DFT results

We ran PBEsol on perovskite-type SrZrO₃ incorporating 1 Al on the Zr sublattice and 1 H in the interstices per 8 formula units (stress-free P1 cell, most stable ordering found, pseudocubic frame with a ≤ b ≤ c, single-domain state at 0 K, strain held fixed) (remark: the same calculation in r2SCAN+rVV10 missed its lab check; the cell is polar, so this may be a frozen ferroelectric's response) and found that its lowest principal value of the static dielectric constant κ is 28.4, its middle principal value of the diagonalised static permittivity tensor is 33.6 and its max. principal static k-value is 62.7. When a (111) superlattice composed of the perovskites CaTiO₃ and CaHfO₃ (2 and 2 cation planes in turn, stress-free, space group Pc, pseudocubic axes a ≤ b ≤ c, single domain at 0 K and fixed strain) is calculated with LDA (remark: the same calculation in r2SCAN+rVV10 missed its lab check; r2SCAN+rVV10 overestimates undoped CaTiO3's permittivity), the lowest principal value of the static dielectric constant κ is 49.4, the middle principal value of the diagonalised static permittivity tensor is 57.4 and the max. principal static k-value is 65.4. We ran r2SCAN+rVV10 with PBEsol's Born charges and ε∞ on perovskite SrTiO3 with 1 Bi for Sr and 1 Na for Sr in 8 formula units (lowest arrangement found, stress-free, space group P1, pseudocubic axes a ≤ b ≤ c, single domain at 0 K and fixed strain) (remark: this method missed its lab check; a very soft mode makes the permittivity uncertain along one axis; functionals disagree over twofold along one direction; functionals give different space groups; the cell is polar, so this may be a frozen ferroelectric's response; its force constants are noisier than usual; omits the quantum motion that keeps real SrTiO3 non-polar) and found that its lowest principal value of the static dielectric constant κ is 50.6, its middle principal value of the diagonalised static permittivity tensor is 199 and its max. principal static k-value is 850. We ran r2SCAN+rVV10 with PBEsol's Born charges and ε∞ on rock-salt MgO co-substituted on the Mg site by 1 B and 1 Li in 16 formula units (minimum-energy arrangement among those tried, cell and ions relaxed to zero stress, Cm, pseudocubic directions a ≤ b ≤ c, single-domain state, fixed cell, 0 K) (remark: this method missed its lab check; r2SCAN+rVV10 misses the rise in permittivity seen in real (Be,Mg)O films) and found that its lowest principal value of the static dielectric constant κ is 9.16, its middle principal value of the diagonalised static permittivity tensor is 9.58 and its max. principal static k-value is 10.1. We ran r2SCAN+rVV10 with PBEsol's Born charges and ε∞ on perovskite BaZrO₃ with 1 Ba substituting for Zr and 1 O vacancy per 8 formula units (stress-free P1 cell, most stable ordering found, pseudocubic frame with a ≤ b ≤ c, single-domain state at 0 K, strain held fixed) (remark: this method missed its lab check; a very soft mode makes the permittivity uncertain along one axis; the cell is polar, so this may be a frozen ferroelectric's response) and found that its lowest principal value of the static dielectric constant κ is 33.0, its middle principal value of the diagonalised static permittivity tensor is 45.3 and its max. principal static k-value is 65.3. When rutile TiO2 with 1 Mg for Ti and 1 W for Ti in 16 formula units (lowest arrangement found, stress-free, space group Fmm2, the ideal rutile cell's axes a ≤ b, single domain at 0 K and fixed strain) is calculated with PBEsol (remark: the same calculation in r2SCAN+rVV10 missed its lab check; a very soft mode makes the permittivity uncertain along one axis; functionals disagree over twofold along one direction; functionals disagree on how polar it is; the cell is polar, so this may be a frozen ferroelectric's response; undoped rutile TiO2 comes out much too soft), the lowest principal value of the static dielectric constant κ is 498, the middle principal value of the diagonalised static permittivity tensor is 610 and the max. principal static k-value is 690. When Ruddlesden-Popper Sr₅Ti₄O₁₃ with Sr-site Ca substitution (x = 2/2 per formula unit) (lowest arrangement found, stress-free, space group Cc, the ideal Ruddlesden-Popper cell's axes a ≤ b, single domain at 0 K and fixed strain) is calculated with r2SCAN+rVV10 with PBEsol's Born charges and ε∞ (remark: this method missed its lab check; functionals disagree over twofold along one direction; the cell is polar, so this may be a frozen ferroelectric's response), the lowest principal value of the static dielectric constant κ is 48.9, the middle principal value of the diagonalised static permittivity tensor is 249 and the max. principal static k-value is 280. When perovskite SrTiO₃:Ca,Zr (1 Ca_Sr + 1 Zr_Ti per 8 f.u.) (monodomain at 0 K and constant strain, one unstressed quasi-random configuration, SG P1, pseudocubic lattice parameters a ≤ b ≤ c) is calculated with PBEsol (remark: the same calculation in r2SCAN+rVV10 missed its lab check; the perovskite cell's tilts and polarity may come from its cation order; the cell is polar, so this may be a frozen ferroelectric's response; omits the quantum motion that keeps real SrTiO3 non-polar), the lowest principal value of the static dielectric constant κ is 69.2, the middle principal value of the diagonalised static permittivity tensor is 96.9 and the max. principal static k-value is 131. When NaTaO₃ (perovskite) ((001)-oriented film, +2% biaxial strain, Cm, a_pc ≤ b_pc, single-domain, 0 K, clamped) is calculated with PBEsol (remark: the same calculation in r2SCAN+rVV10 missed its lab check; a very soft mode makes the permittivity uncertain normal to the film; the cell is polar, so this may be a frozen ferroelectric's response; the soft mode is very sensitive to the pseudopotentials), the lowest principal value of the static dielectric constant κ is 83.7, the middle principal value of the diagonalised static permittivity tensor is 106 and the max. principal static k-value is 520. When perovskite BaZrO3 with 1 Ga for Zr and 1 Nb for Zr in 8 formula units (lowest arrangement found, stress-free, space group C2/m, pseudocubic axes a ≤ b ≤ c, single domain at 0 K and fixed strain) is calculated with r2SCAN+rVV10 with PBEsol's Born charges and ε∞ (remark: this method missed its lab check; its symmetry isn't settled; its force constants are noisier than usual), the lowest principal value of the static dielectric constant κ is 54.1, the middle principal value of the diagonalised static permittivity tensor is 54.6 and the max. principal static k-value is 66.9. When the Ruddlesden–Popper (RP) compound Sr₄Zr₃O₁₀ ((001) epilayer, in-plane strain -2%, space group P21/c, Ruddlesden-Popper prototype axes a ≤ b, monodomain, strain clamped, T = 0 K) is calculated with PBEsol (remark: not checked against measurements; the Ruddlesden-Popper cell can't hold tilts that may lower it), the lowest principal value of the static dielectric constant κ is 24.4, the middle principal value of the diagonalised static permittivity tensor is 31.7 and the max. principal static k-value is 33.6. We ran r2SCAN+rVV10 with PBEsol's Born charges and ε∞ on rutile TiO2 with 1 P for Ti and 1 N for O in 16 formula units (lowest arrangement found, stress-free, space group Cm, the ideal rutile cell's axes a ≤ b, single domain at 0 K and fixed strain) (remark: this method missed its lab check; the rutile cell is partly reconstructed; the rutile cell can't hold a distortion that may lower it; the cell is polar, so this may be a frozen ferroelectric's response; undoped rutile TiO2 comes out much too soft) and found that its lowest principal value of the static dielectric constant κ is 59.0, its middle principal value of the diagonalised static permittivity tensor is 82.1 and its max. principal static k-value is 149. When perovskite LaLuO3 ((110) film at 0% biaxial strain, space group P-1, pseudocubic axes a ≤ b, single domain at 0 K and fixed strain) is calculated with PBEsol (remark: not checked against measurements), the lowest principal value of the static dielectric constant κ is 27.1, the middle principal value of the diagonalised static permittivity tensor is 30.6 and the max. principal static k-value is 38.1. When the Ruddlesden–Popper (RP) compound Ca₄Zr₃O₁₀ ((001) film at +2% biaxial strain, space group Pc, the ideal Ruddlesden-Popper cell's axes a ≤ b, single domain at 0 K and fixed strain) is calculated with r2SCAN+rVV10 with PBEsol's Born charges and ε∞ (remark: not checked against measurements; the Ruddlesden-Popper cell can't hold tilts that may lower it), the lowest principal value of the static dielectric constant κ is 21.5, the middle principal value of the diagonalised static permittivity tensor is 32.1 and the max. principal static k-value is 33.0.